orthorhombic FeO8TaTi2 in Pmma, orthorhombic / r²SCAN+U / bulk modulus 176 GPa
(001)-oriented monoclinic LiMg14Ni4O20Tc surface in P21/m, monoclinic / the study of adsorption in HSE06 (starting from r²SCAN's structures) / ΔE_ads(CO) at the HSE06 level -1.19 eV / ΔE_ads(H2O) at the HSE06 level -0.55 eV / HSE06 adsorption energy difference (CO minus H2O) -0.64 eV
(100)-oriented orthorhombic PdScSi surface in Pnma, orthorhombic / r2SCAN / work function φ 2.74 eV
monoclinic CsO6Ti3 in C2/m, monoclinic, double counting: following, kelvin: 600 / r²SCAN+DMFT at 600 K, paramagnetic / largest long-lived local moment along one axis in paramagnetic DMFT 0.92 μB / largest DMFT instantaneous local moment m_inst along the spin quantisation axis 1.38 μB
hexagonal O2PbZr4 in P63/mmc, hexagonal / r2SCAN / bulk modulus 147 GPa
rhombohedral In2Na4Te3 in R-3m, rhombohedral / r²SCAN+rVV10 / rigidity modulus 11 GPa / Young's modulus E 30 GPa
(0001)-oriented trigonal B13C3N12 surface in P-3m1, trigonal / r2SCAN / E_vac − E_VBM 5.29 eV
monoclinic Ac4AsGa2N5 in C2/c, monoclinic / r²SCAN+rVV10 / ΔHf -1.12 eV/atom
Ti47VBeGe47 in Pm / r2SCAN / ρ 6.25 g/cc / cohesive energy (E_coh) 4.89 eV/atom / total DOS at the Fermi energy 0.247 per eV per atom
Rb3ScAs2 in Ibam, (010) surface / r2SCAN / E_vac − E_VBM 1.66 eV
orthorhombic Ac3AlO6 in Cmc21, orthorhombic / HSE06 / ΔHf -3.40 eV/atom
BiTaO4 in Pnna / r2SCAN / ρ 9.06 g/cc / signed distance to the hull of all other phases (positive above) -32 meV/atom / cohesive energy (E_coh) 6.03 eV/atom [experimental value: BiTaO4 (phase not stated): density 9.149 g/cm³ (from XRD lattice parameters)]
Rb2Ir2PtGe3 in Cmcm, (010) surface / r2SCAN / γ_surf 0.22 J/m^2
monoclinic BC16Ga15TiV47 in Pm, monoclinic / r2SCAN / ρ 6.44 g/cc / signed distance to the hull of all other phases (positive above) 29 meV/atom / cohesive energy (E_coh) 5.43 eV/atom / total DOS at the Fermi energy 0.56 per eV per atom
rhombohedral Sc2Te3 in R-3m, rhombohedral, elements: metals / r2SCAN (remark: another defect is cheaper) / lowest energy change on exchanging the positions of two dissimilar atoms 5.75 eV
(10-17)-oriented rhombohedral Mg3O5Zn2 surface in R-3m, rhombohedral / r2SCAN / γ_surf 1.26 J/m^2
orthorhombic HfO4Sn in Cmmm, orthorhombic, H interstitial defect / the study of a defect (r²SCAN, against HSE06's band edges, with one trapped carrier's self-interaction removed) / E_form (mid-gap Fermi level, growth conditions favoring the defect) 0.18 eV
LiCuO2 in R-3m / r2SCAN / elongation of the equilibrium crystal shape 1 / ECS flatness 1.03 / ⟨γ⟩_Wulff 0.96 J/m^2 / E_form (5 nm NP) -1.188 eV/atom / particle sphericity from the Wulff construction 0.84
orthorhombic BBaNaP2 in Fmmm, orthorhombic / r2SCAN / ρ 2.96 g/cc / signed distance to the hull of all other phases (positive above) 137 meV/atom / cohesive energy (E_coh) 3.86 eV/atom
monoclinic Ba2BiO11PV2 in P21/c, monoclinic / r2SCAN / ion-clamped dielectric constant (r²SCAN) 3.78
Pt7RhO15Cl in R3, (02-21) surface / r2SCAN / γ_surf 1.51 J/m^2
monoclinic AlGaIr2Te8 in P2, monoclinic / r²SCAN+D4 / bulk modulus 54 GPa
eulytite (Bi4O12Si3) / r2SCAN / ion-clamped dielectric constant (r²SCAN) 3.93
tetragonal CuFe3O11Sr4Y in I4mm, tetragonal / r2SCAN / cell volume per atom 13.0 Å^3/atom